a Si vacancy near the Si₃N₄/Si(111) interface (3.7 Å from interface 1 into the Si, bonded to 4 Si atoms) was studied in HISS (remark: one site in one model; the defect moves or rebonds away from this site; the same calculation in HSE06 missed its lab check), where its transition level above valence band of Si (0/-1) equals 1.09 eV.